We ran DFT-HSE06 on $\mathrm{V_{Ti}}$–$\mathrm{V_{O}}$ in rutile (titanium dioxide) (charge -1, spin 1/2, about C1 symmetry, nucleus: Ti with 6 O at 1.84 to 2.15 Å, 3.23 Å from the atom with the most spin) (remark: this charge is never the stable one) and found that its ⁴⁷Ti Fermi contact term a$_{iso}$ is 0.67 MHz, its titanium-47 axial hyperfine parameter b, defined by A∥ = a + 2b is -0.13 MHz, its ⁴⁷Ti QCC is -13.9 MHz, its quadrupole asymmetry parameter is 0.41, its atomic spin population (Voronoi partitioning) is -0.001 electrons and its N$_{d}$↑ − N$_{d}$↓ in the atom's PAW sphere is -0.001 electrons.